formula & symmetry & system & lab value & theory & calculated band gap [eV] \\
\hline
Ba5ZnIn2 & Pbam & (010) surface, 7.1 Å film & - & GGA-PBEsol & 0.00 \\
trigonal Ti$_{12}$Al$_{6}$CN$_{5}$ & P$\bar{3}$1m & - & - & vdW-DF-cx & 0.00 \\
rhombohedral CaNiO$_{3}$ & R$\bar{3}$c & - & - & HSE & 0.42 \\
rhombohedral BaCoF$_{6}$ & R$\bar{3}$m & (11$\bar{2}$0) facet, 10.9 Å slab & - & GGA-PBEsol & 0.00 \\
orthorhombic Zr$_{6}$NO$_{2}$ & Pnnm & (001) facet, 14.6 Å slab & - & HSE & 0.00 \\
monoclinic Ba$_{4}$TeI$_{4}$ & C2/m & (001) facet, 10.3 Å slab & - & HSE & 0.00 \\
AgBO2 & C2/c & - & - & r2SCAN+D3(BJ) & 2.00 \\
tetragonal CsMgP & P4/nmm & - & - & HSE & 2.14 \\
In5As2Sb3 & Cm & (010) surface, 9.0 Å film & bulk InAs0.4Sb0.6 (alloy, F-43m): optical gap = 0.1 eV (298 K, approximate composition of gap minimum; may be raised by Moss-Burstein shift, optical absorption) & HSE & 1.35 \\
cubic ordered Mg$_{0.25}$Cd$_{0.75}$S & P$\bar{4}$3m & - & - & PBEsol0 & 3.26 \\
tetragonal Zr$_{4}$NbC$_{4}$ & I4/m & (001) facet, 4.7 Å slab & - & HSE12s & 0.00 \\
tetragonal FePt$_{4}$Zn & P4/mmm & - & - & HSE03 & 0.00 \\
tetragonal Mg$_{5}$HfAg$_{4}$ & P4/mmm & (110) facet, 4.5 Å slab & - & HSE & 0.00 \\
hexagonal IrZn$_{2}$Ge & P6$_{3}$/mmc & (0001) facet, 8.2 Å slab & - & GGA-PBEsol & 0.00 \\
monoclinic FePd$_{2}$Ni$_{6}$ & C2/m & (100) facet, 10.2 Å slab & - & HISS & 0.00 \\
trigonal RuCoCu & P$\bar{3}$m1 & (10$\bar{1}$0) facet, 8.9 Å slab & - & HSE12 & 0.00 \\